C9H11NO3S (P-1) was studied in r2SCAN+rVV10 shifted to the HSE06 gap, where its n(0) equals 1.73, its electronic contribution to the dielectric constant equals 2.98, its index of refraction n for 589 nm light equals 1.75, its birefringence in the long-wavelength limit equals 0.135, its refractive-index anisotropy at 589 nm equals 0.145 and its constringence equals 37.
Within r2SCAN+rVV10, SrB2Se6 (Cmce) is found to have an electron effective mass along [001] of 0.65 mₑ, an a-axis electron effective mass of 0.87 mₑ and an electron mass parallel to the b-axis of 1.7 mₑ.